Q: What does TM give for Re on the vanadium site (Re_V) in B2 VRu (1 out of 16) (remark: doubtful: it includes the strain energy of another functional's geometry)?
A: The substitution energy is 1.06 eV.

Task: estimate the r2SCAN result for Se on the S site (SeS) in Ba2Ca2SbBiS [#107] (1 out of 5).
Answer: substitution energy 0.77 eV

Task: estimate the MACE-MPA-0+D3(BJ) (machine-learned potential) result for N on the O site (NO) (next to 4 Mg and 2 Zn) in MgZnO2 [#10] (1 out of 16).
Answer: substitution energy 4.45 eV

Q: What does PBEsol give for Co on the Ni site (CoNi) (12-fold site) in Ca3Ni7B2 [#12] (1 out of 21)?
A: The substitution energy is 0.43 eV.

Task: estimate the HSE06 result for Ag on the Co site (AgCo) in L10 CoPt [#123] (1 out of 16) (remark: doubtful: it includes the strain energy of another functional's geometry).
Answer: substitution energy 0.93 eV

Task: estimate the rVV10 result for Al substituting for V in 1T-VSe2 [P-3m1] (1 in 9).
Answer: substitution energy 0.52 eV

Task: estimate the MACE-MPA-0 (machine-learned potential) result for S substituting for O in Hf6O [C2/m] (1 in 4).
Answer: substitution energy 3.76 eV

Task: estimate the BEEF-vdW result for Al on the Ga site (AlGa) (4-fold site) in BaAu2Ga2 [#129] (1 out of 16).
Answer: substitution energy 0.07 eV

Task: estimate the r2SCAN result for Al on the Ge site (AlGe) in Zr2TiGeO8 [#3] (1 out of 4).
Answer: substitution energy -1.56 eV

Q: What does r2SCAN give for In on the Hg site (InHg) in Ag2HgSnSSe3 [#8] (1 out of 4)?
A: The substitution energy is -0.57 eV.

Task: estimate the PET-OMat-S (machine-learned potential) result for Sn on the Zr site (SnZr) in Zr3O [#167] (1 out of 24).
Answer: substitution energy 0.51 eV

Task: estimate the HSE06 result for In on the Sb site (InSb) (site 2 of 2) in GST124 (GeSb2Te4) [#160] (1 out of 8) (remark: doubtful: it includes the strain energy of another functional's geometry).
Answer: substitution energy -0.60 eV

Q: What does HSE06 give for Au substituting for Zn (6-fold site) in Cu2ZnO4 [R3m] (1 in 4) (remark: doubtful: this method may have relaxed the cell to another structure than the given one)?
A: The substitution energy is 3.98 eV.

Task: estimate the r²SCAN+SOC result for Ru on the Ir site (RuIr) (6-fold site) in Ir3Ni5Si8 [#8] (1 out of 6) (remark: doubtful: it includes the strain energy of another functional's geometry).
Answer: substitution energy 0.30 eV

Q: What does PET-OMAD-S (machine-learned potential) give for Au substituting for Pt (next to 3 Ca, 4 Pt, 3 Sn and 1 Y) in CaYPt4Sn2 [P-6m2] (1 in 16)?
A: The substitution energy is 0.36 eV.

Task: estimate the HSE06 result for Al on the Pt site (AlPt) in CaYPt2 [#225] (1 out of 16) (remark: doubtful).
Answer: substitution energy 2.07 eV

Q: What does BEEF-vdW give for N on the C site (NC) in Hf2CSb [#166] (1 out of 7) (remark: doubtful: it includes the strain energy of another functional's geometry)?
A: The substitution energy is -0.82 eV.

Q: What does HSE06 give for Rh on the Zn site (RhZn) in spinel zinc gallate (1 out of 4) (remark: doubtful: it includes the strain energy of another functional's geometry)?
A: The substitution energy is 3.53 eV.

Task: estimate the HSE06 result for Ca substituting for Na in Fr2NaAlCl6 [Fm-3m] (1 in 4).
Answer: substitution energy 0.84 eV

Q: What does r²SCAN+rVV10 give for Au on the Ti site (AuTi) in ramsdellite-type titanium dioxide (1 out of 8)?
A: The substitution energy is 11.18 eV.

Q: What does PBEsol give for Sn on the In site (SnIn) in Mg2La3In [#12] (1 out of 4)?
A: The substitution energy is -0.64 eV.

Q: What does MS1 give for Pt on the Ag site (PtAg) (6-fold site) in YAg5 [#216] (1 out of 20) (remark: doubtful: it includes the strain energy of another functional's geometry)?
A: The substitution energy is -0.82 eV.

Task: estimate the MACE-MPA-0 (machine-learned potential) result for Si on the C site (SiC) in HfW2C2 [#166] (1 out of 14).
Answer: substitution energy 2.28 eV

Q: What does r2SCAN give for As on the Se site (AsSe) in AgIn5S4Se4 [#111] (1 out of 8)?
A: The substitution energy is 1.52 eV.